Calculated properties

| Compound | Space group | System | Theory | Result |
|---|---|---|---|---|
| Bi<sub>4</sub>F<sub>2</sub>OSr<sub>8</sub> | I4/mmm | - | HSE06 | computed smallest direct band-gap energy E<sub>g</sub>,dir 1.46 eV |
| HInNi<sub>3</sub> | Pm-3m | - | r²SCAN | mass per unit volume 9.35 g/cc; decomposition energy (negative if stable) -38 meV atom⁻¹; cohesive energy of the solid 3.88 eV atom⁻¹; total density of states (TDOS) at E<sub>F</sub> 0.19 per eV per atom |
| CsCr(SO4)2 | C2/m | - | r²SCAN+U | shear modulus 25 GPa; Young's modulus of elasticity 61 GPa |
| Ti3ON3 | I-43m | - | r²SCAN | magnetic moment 0.00 μB per atom |
| corundum (Al<sub>2</sub>O<sub>3</sub>) | - | - | phonons at Γ and the response to a field (r²SCAN) | total (electronic + ionic) dielectric constant passed to AMSET 9.9; effective polar-mode energy E<sub>po</sub> 106 meV |
| Ag2HgSiSe2S2 | Pmn21 | - | HSE06 | computed smallest direct band-gap energy E<sub>g</sub>,dir 1.12 eV; computed E<sub>g</sub>^SOC 1.12 eV |
| MnO<sub>3</sub>Si | C2/c | - | r²SCAN+U | computed smallest direct band-gap energy E<sub>g</sub>,dir 3.37 eV |
| B<sub>2</sub>BaO<sub>7</sub>Sb<sub>2</sub> | P6<sub>3</sub>/m | - | r²SCAN+rVV10 | computed bandgap 3.10 eV |
| Mn3O4 | I41/amd | wavelength: 671 | HSE06 with independent particles | linear absorption coefficient at a wavelength of 671 nm from HSE06 hybrid-functional bands 0 per μm; HSE06 high-frequency dielectric constant in the independent-particle approximation 4.40; Abbe number from the HSE06 band structure 14.0 |
| CuMoO4-III | P-1 | - | r²SCAN+U | phonon mean free path at 50% cumulative lattice thermal conductivity at 300 K (BTE, r2SCAN+U) 20.3 nm; relative weight of four-phonon processes in the scattering of heat-conducting phonons at 300 K (r2SCAN+U Boltzmann transport) 14.7 % |
| Ga<sub>2</sub>MgY<sub>2</sub> | P4/mbm | - | r²SCAN | mass per unit volume 4.87 g/cc; decomposition energy (negative if stable) 18 meV atom⁻¹; cohesive energy of the solid 3.77 eV atom⁻¹; total density of states (TDOS) at E<sub>F</sub> 0.57 per eV per atom |
| HfIn<sub>3</sub>O<sub>6</sub> | R-3 | - | r²SCAN | volume per atom 13.6 A^3/atom |